crystal & space group & functional & minimum optical phonon frequency ω$_{min}$ at the Γ point (imaginary modes negative) [cm⁻¹] \\
\hline
Al$_{2}$GaN$_{5}$Sc$_{2}$ & I$\bar{4}$m2, no. 119 & PET-OMAD-S+D3(BJ) (machine-learned potential) & 90.64 \\